Pt2PdNiSi4 in Pm, at 20 GPa by PBE => computed band gap Eg 0.00 eV